First-principles data

Mg3Cd3Zn2S8 (#160) / the study of doping limits (r²SCAN+rVV10, against HSE06's band edges) / EF − EV at the p-type doping limit: 0.08 eV / n-type doping limit below the CBM: -0.21 eV
majindeite (Mg2Mo3O8) / the study of doping limits (r²SCAN, against HSE06's band edges) / EF − EV at the p-type doping limit: 0.49 eV / n-type doping limit below the CBM: -0.36 eV
RbZnP (#194) / the study of doping limits (r²SCAN+rVV10, against HSE06's band edges) / EF − EV at the p-type doping limit: -0.87 eV / n-type doping limit below the CBM: -0.67 eV
K2PdSe2 (#71) / the study of doping limits (r²SCAN, against HSE06's band edges) / EF − EV at the p-type doping limit: -0.93 eV / n-type doping limit below the CBM: -0.34 eV